{"formula": "Ge4Sn2S4TeSe", "sg": "Cm", "case": "-1.5% biaxial strain in the (001) plane", "xc": "r2SCAN", "remark": "doubtful: it relaxed to a cell whose proportions differ from the given one's by over 8%", "average volume per atom [A^3/atom]": 24}
{"formula": "KSe", "sg": "Immm", "xc": "PBEsol", "average volume per atom [A^3/atom]": 36}
{"formula": "Au3PSSe3", "sg": "Cm", "xc": "PBEsol", "average volume per atom [A^3/atom]": 23}
{"formula": "Ti3Pd5", "sg": "P4/mmm", "case": "-1.5% biaxial strain in the (001) plane", "xc": "r2SCAN", "average volume per atom [A^3/atom]": 15}